Simulation summary

PET-OMat-S (machine-learned potential) predicts that the (110) surface of TiMn2Al (space group Fm-3m) (8.3 Å film) has a surface energy per unit area of 2.06 J m-2.
r²SCAN gives trigonal AlAsInSb(11-20) (space group P3m1) (4.3 Å thick) a conduction band minimum below the vacuum level of 3.61 eV.
rVV10 gives a two-dimensional crystal of monoclinic GeSe2Sn (space group P21/m) (number of layers: 2) a cleavage energy of 0.52 J m-2.
r²SCAN predicts that the (010) surface of Sc2InN3 (space group Pmmn) (9.1 Å film) has an IP of 4.02 eV.
PET-OMat-S (machine-learned potential) predicts that monoclinic Cd3SSe2Te3Zn3 (space group Cm) has a heat of formation of -0.53 eV atom⁻¹.
vdW-DF-C09 gives a neutral Sb vacancy in Zr5Sb3S (space group P-31m) (54-atom cell, from the pure elements) (remark: doubtful: it includes the strain energy of another functional's geometry) a formation enthalpy of 3.68 eV.
r²SCAN predicts that the (0001) surface of C40 CrSi2 (space group P6222) (8.4 Å film) has a mean distance to the closest neighbouring atom of 2.384 Å, a vertical distance between the film's topmost and bottommost nuclei of 6.406 Å and a shortest interatomic distance d_min of 2.330 Å.
LDA predicts that a neutral S antisite on the Te site (next to 2 Mo and 1 W) in a sheet of MoS2Te2W (36 atoms/cell) (remark: doubtful) has an IP of 4.63 eV.